Computed values

rock-salt niobium monocarbide (#225), (110) surface plane, 11.0 Å thick film; PBEsol; ⟨d<sub>NN</sub>⟩ 2.170 angstrom; z<sub>max</sub> − z<sub>min</sub> of the slab's atomic positions 9.438 angstrom; shortest interatomic distance d<sub>min</sub> 2.080 angstrom
beta-indium monoselenide, ultrathin sheet, 3L; r2SCAN+D3(BJ); ⟨d<sub>NN</sub>⟩ 2.643 angstrom; z<sub>max</sub> − z<sub>min</sub> of the atomic positions 22.30 angstrom; mean interlayer distance 8.489 angstrom
ordered Ti<sub>0.5</sub>Zr<sub>0.5</sub> (#59), (100) surface plane, 7.6 Å thick film; PBEsol; ⟨d<sub>NN</sub>⟩ 2.839 angstrom; z<sub>max</sub> − z<sub>min</sub> of the slab's atomic positions 6.096 angstrom; shortest interatomic distance d<sub>min</sub> 2.742 angstrom
BSb (Fmm2), sheet, 3 layers; rev-vdW-DF2 (remark: doubtful: the cells may differ in a second way, such as a distortion that only some of them made, so their differences needn't come from the stated change); ⟨d<sub>NN</sub>⟩ 2.187 angstrom; z<sub>max</sub> − z<sub>min</sub> of the atomic positions 7.184 angstrom; mean interlayer distance 3.335 angstrom
GaAl<sub>2</sub> (#71), (001) surface plane, 17.4 Å thick film; PBE; ⟨d<sub>NN</sub>⟩ 2.848 angstrom; z<sub>max</sub> − z<sub>min</sub> of the slab's atomic positions 15.73 angstrom; shortest interatomic distance d<sub>min</sub> 2.832 angstrom
ScNbC2 (R-3m), (10-10) surface, 3.7 Å film; PBEsol; ⟨d<sub>NN</sub>⟩ 2.109 angstrom; z<sub>max</sub> − z<sub>min</sub> of the slab's atomic positions 2.463 angstrom; shortest interatomic distance d<sub>min</sub> 2.044 angstrom
Cu2Sb-type manganese aluminum germanide (#129), (100) surface plane, 9.6 Å thick film; PBEsol; ⟨d<sub>NN</sub>⟩ 2.476 angstrom; z<sub>max</sub> − z<sub>min</sub> of the slab's atomic positions 8.019 angstrom; shortest interatomic distance d<sub>min</sub> 2.433 angstrom
platinum ditelluride (#164), (11-20) surface plane, 4.1 Å thick film; PBE; ⟨d<sub>NN</sub>⟩ 2.591 angstrom; z<sub>max</sub> − z<sub>min</sub> of the slab's atomic positions 1.779 angstrom; shortest interatomic distance d<sub>min</sub> 2.591 angstrom
CoFe (#221), (110) surface plane, 15.4 Å thick film; PBEsol (remark: doubtful: the cells may differ in a second way, such as a distortion that only some of them made, so their differences needn't come from the stated change); ⟨d<sub>NN</sub>⟩ 2.378 angstrom; z<sub>max</sub> − z<sub>min</sub> of the slab's atomic positions 14.39 angstrom; shortest interatomic distance d<sub>min</sub> 2.315 angstrom
rutile-type zirconium dioxide (#136), (001) surface plane, 4.8 Å thick film; PBEsol; ⟨d<sub>NN</sub>⟩ 2.000 angstrom; z<sub>max</sub> − z<sub>min</sub> of the slab's atomic positions 3.092 angstrom; shortest interatomic distance d<sub>min</sub> 1.984 angstrom
ilmenite-type lithium niobate (#148), (0001) surface plane, 18.9 Å thick film; PBEsol; ⟨d<sub>NN</sub>⟩ 1.926 angstrom; z<sub>max</sub> − z<sub>min</sub> of the slab's atomic positions 17.16 angstrom; shortest interatomic distance d<sub>min</sub> 1.882 angstrom
BaAl4 (I4/mmm), (100) surface, 11.3 Å film; PBEsol; ⟨d<sub>NN</sub>⟩ 2.832 angstrom; z<sub>max</sub> − z<sub>min</sub> of the slab's atomic positions 9.251 angstrom; shortest interatomic distance d<sub>min</sub> 2.643 angstrom
NiAs-type magnesium telluride (#194), (10-10) surface plane, 7.3 Å thick film; PBE; ⟨d<sub>NN</sub>⟩ 2.935 angstrom; z<sub>max</sub> − z<sub>min</sub> of the slab's atomic positions 6.103 angstrom; shortest interatomic distance d<sub>min</sub> 2.929 angstrom
rutile magnesium fluoride, (100) surface plane, 4.7 Å thick film; PBE; ⟨d<sub>NN</sub>⟩ 1.934 angstrom; z<sub>max</sub> − z<sub>min</sub> of the slab's atomic positions 4.261 angstrom; shortest interatomic distance d<sub>min</sub> 1.919 angstrom
Ti<sub>2</sub>CN (#166), (11-20) surface plane, 6.0 Å thick film; r2SCAN; ⟨d<sub>NN</sub>⟩ 1.995 angstrom; z<sub>max</sub> − z<sub>min</sub> of the slab's atomic positions 4.566 angstrom; shortest interatomic distance d<sub>min</sub> 1.967 angstrom
NiCu (#187), (11-20) surface plane, 8.6 Å thick film; PBEsol; ⟨d<sub>NN</sub>⟩ 2.395 angstrom; z<sub>max</sub> − z<sub>min</sub> of the slab's atomic positions 7.366 angstrom; shortest interatomic distance d<sub>min</sub> 2.338 angstrom
PtGe2 (Pnnm), (100) surface, 11.5 Å film; PBEsol; ⟨d<sub>NN</sub>⟩ 2.455 angstrom; z<sub>max</sub> − z<sub>min</sub> of the slab's atomic positions 10.58 angstrom; shortest interatomic distance d<sub>min</sub> 2.442 angstrom
ordered WSe<sub>1.5</sub>S<sub>0.5</sub> (#8), ultrathin sheet, 2L; PBE+D3(BJ); ⟨d<sub>NN</sub>⟩ 2.470 angstrom; z<sub>max</sub> − z<sub>min</sub> of the atomic positions 9.809 angstrom; mean interlayer distance 6.359 angstrom
ordered PbSe<sub>0.25</sub>S<sub>0.75</sub>, ultrathin sheet; PBEsol; ⟨d<sub>NN</sub>⟩ 2.698 angstrom; z<sub>max</sub> − z<sub>min</sub> of the atomic positions 2.797 angstrom; a 5.962 angstrom; average distance d<sub>avg</sub> from Se to the 5 nearest atoms 2.944 angstrom; average distance d<sub>avg</sub> from S to the 5 nearest atoms 2.919 angstrom
MnFe<sub>2</sub>Co (#99), (110) surface plane, 8.0 Å thick film; PBE; ⟨d<sub>NN</sub>⟩ 2.418 angstrom; z<sub>max</sub> − z<sub>min</sub> of the slab's atomic positions 6.144 angstrom; shortest interatomic distance d<sub>min</sub> 2.373 angstrom
3R-molybdenum diselenide, ultrathin sheet, 1-layer; PBE+D3(BJ); ⟨d<sub>NN</sub>⟩ 2.529 angstrom; z<sub>max</sub> − z<sub>min</sub> of the atomic positions 3.352 angstrom; a 3.280 angstrom
LiPd<sub>2</sub>Sb (#225), (110) surface plane, 6.8 Å thick film; PBE; ⟨d<sub>NN</sub>⟩ 2.653 angstrom; z<sub>max</sub> − z<sub>min</sub> of the slab's atomic positions 4.696 angstrom; shortest interatomic distance d<sub>min</sub> 2.525 angstrom
L10 iron palladium, (110) surface plane, 7.6 Å thick film; PBEsol; ⟨d<sub>NN</sub>⟩ 2.561 angstrom; z<sub>max</sub> − z<sub>min</sub> of the slab's atomic positions 5.683 angstrom; shortest interatomic distance d<sub>min</sub> 2.536 angstrom
HfZrCN (R3m), (11-20) surface, 6.5 Å film; PBEsol; ⟨d<sub>NN</sub>⟩ 2.130 angstrom; z<sub>max</sub> − z<sub>min</sub> of the slab's atomic positions 4.803 angstrom; shortest interatomic distance d<sub>min</sub> 2.093 angstrom